Computed values

Formula & Method & Remark & Result \\
\hline
LaS(100) (Fm-3m)/GaAs(110) (F-43m) & r²SCAN+rVV10 with HSE06 band edges & this method failed a lab check: a barrier's change between two metals on one substrate & electron Schottky barrier 0.77 eV; hole Schottky barrier 0.54 eV \\
amorphous Hf0.8Al0.2O1.9 on GaSb & r²SCAN with hybrid band edges & a learned potential made the glass; this method failed its lab check & conduction band discontinuity (barrier for electrons) 2.382 eV; valence band discontinuity (barrier for holes) 3.492 eV \\
Pt(001) in contact with Sc2O3(110) & r²SCAN+rVV10 with HSE06 band edges & - & electron Schottky barrier 3.21 eV \\
Pd(100) (Fm-3m)/MgSe(100) (Fm-3m) & r²SCAN+rVV10 with HSE06 band edges & this method failed a lab check: a barrier's change between two metals on one substrate & electron Schottky barrier 0.63 eV; hole Schottky barrier 1.91 eV \\
NbCr2 on α-Ga2O3(0001) & r²SCAN with HSE06 band edges & this method failed its lab check & electron Schottky barrier 0.39 eV; hole Schottky barrier 4.24 eV \\
P6/mmm TaB2(0001) on R-3m Ba3P2O8(0001) & r²SCAN+rVV10 with HSE06 band edges & this method failed a lab check: a barrier's change between two metals on one substrate & electron Schottky barrier 6.19 eV; hole Schottky barrier 0.87 eV \\
YZn(100) (Pm-3m)/SrHfO3(101) (Pnma) & r²SCAN+rVV10 with HSE06 band edges & this method failed a lab check: a barrier's change between two metals on one substrate & electron Schottky barrier 0.70 eV; hole Schottky barrier 5.05 eV \\
Rh2Sb/GaN(0001) & r²SCAN with HSE06 band edges & this method failed its lab check & electron Schottky barrier 0.88 eV; hole Schottky barrier 2.27 eV \\
TiRu(100) (Pm-3m)/YScO3(100) (Pnma) & r²SCAN+rVV10 with HSE06 band edges & this method failed a lab check: a barrier's change between two metals on one substrate & electron Schottky barrier 1.69 eV; hole Schottky barrier 4.62 eV \\
ErZn12/SiGe(110) & r²SCAN with HSE06 band edges & this method failed its lab check; 4f levels left out & electron Schottky barrier 0.63 eV; hole Schottky barrier 0.41 eV \\
Sb(0001) in contact with CaTiO3(100) & r²SCAN+rVV10 with HSE06 band edges & - & electron Schottky barrier 0.68 eV \\
Ag(111) in contact with SrO(001) & r²SCAN+rVV10 with HSE06 band edges & - & electron Schottky barrier 2.66 eV \\
VNi2Ga/AlGaSb2(001) & r²SCAN with HSE06 band edges & this method failed its lab check & electron Schottky barrier 0.50 eV; hole Schottky barrier 0.34 eV \\
Pm-3m HfRu(110) on Pnma YScO3(100) & r²SCAN+rVV10 with HSE06 band edges & this method failed a lab check: a barrier's change between two metals on one substrate & electron Schottky barrier 2.16 eV; hole Schottky barrier 4.14 eV \\
TaN(10-11) (P-6m2)/Sn2S3(001) (Pnma) & r²SCAN+rVV10 with HSE06 band edges & this method failed a lab check: a barrier's change between two metals on one substrate & electron Schottky barrier 0.94 eV; hole Schottky barrier 0.29 eV \\
SrVO3 on AlN(0001) & r²SCAN with HSE06 band edges & this method failed its lab check & electron Schottky barrier 2.81 eV; hole Schottky barrier 2.80 eV \\
Nb3Ge(110) (Pm-3n)/Ba3MgNb2O9(11-20) (P-3m1) & r²SCAN+rVV10 with HSE06 band edges & this method failed a lab check: a barrier's change between two metals on one substrate & electron Schottky barrier 0.15 eV; hole Schottky barrier 4.11 eV \\
amorphous Mg0.7Y0.3O1.15 on Si & r²SCAN with hybrid band edges & a learned potential made the glass; this method failed its lab check & conduction band discontinuity (barrier for electrons) 1.595 eV; valence band discontinuity (barrier for holes) 2.962 eV \\
Y3Ge5/AlSb(001) & r²SCAN with HSE06 band edges & this method failed a lab check: a barrier's change between two contacts on one III–V crystal; this method failed a lab check: a barrier's change between two nitrides or other such compounds on Si or Ge & electron Schottky barrier 0.98 eV; hole Schottky barrier 0.60 eV \\
Mo3Si(100) (Pm-3n)/Ca4Bi2O(001) (I4/mmm) & r²SCAN+rVV10 with HSE06 band edges & this method failed a lab check: a barrier's change between two metals on one substrate & electron Schottky barrier 1.38 eV; hole Schottky barrier -0.45 eV \\
Nb3Ge/Si(110) & r²SCAN with HSE06 band edges & - & electron Schottky barrier 0.47 eV; hole Schottky barrier 0.65 eV \\
Ni3Sn4(20-1) (C2/m)/CaGeN2(110) (I-42d) & r²SCAN+rVV10 with HSE06 band edges & this method failed a lab check: a barrier's change between two metals on one substrate & electron Schottky barrier 2.27 eV; hole Schottky barrier 1.74 eV \\
Fm-3m Co2FeAl(110) on F-43m BP(110) & r²SCAN+rVV10 with HSE06 band edges & this method failed a lab check: a barrier's change between two metals on one substrate & electron Schottky barrier 1.24 eV; hole Schottky barrier 0.71 eV \\
NiSi2(110) (Fm-3m)/BaSnO3(100) (Pm-3m) & r²SCAN+rVV10 with HSE06 band edges & this method failed a lab check: a barrier's change between two metals on one substrate & electron Schottky barrier -0.04 eV; hole Schottky barrier 2.63 eV \\
IrSn2/6H-SiC(000-1) & r²SCAN with HSE06 band edges & this method failed its lab check & electron Schottky barrier 1.20 eV; hole Schottky barrier 1.71 eV \\
Al3Sc(111) in contact with MgF2(110) & r²SCAN+rVV10 with HSE06 band edges & - & electron Schottky barrier 2.26 eV \\
Ta(110) on Sr-ended SrZrO3(010) (orthorhombic perovskite structure) & r²SCAN+rVV10 with HSE06 band edges & - & electron Schottky barrier 0.77 eV \\
PtSn4/InAs(110) & r²SCAN with HSE06 band edges & this method failed its lab check & electron Schottky barrier -0.31 eV; hole Schottky barrier 0.56 eV \\
TaNi2Ga/c-BN(001) & r²SCAN with HSE06 band edges & this method failed its lab check & electron Schottky barrier 2.80 eV; hole Schottky barrier 2.99 eV \\
FeNi3(110) (Pm-3m)/AgSbF6(110) (Ia-3) & r²SCAN+rVV10 with HSE06 band edges & this method failed a lab check: a barrier's change between two metals on one substrate & electron Schottky barrier 1.55 eV; hole Schottky barrier 1.79 eV \\
Au5Sn/diamond(110) & r²SCAN with HSE06 band edges & this method failed its lab check & electron Schottky barrier 3.89 eV; hole Schottky barrier 1.41 eV \\
Hf2Au/c-BN(110) & r²SCAN with HSE06 band edges & this method failed its lab check & electron Schottky barrier 3.13 eV; hole Schottky barrier 2.65 eV \\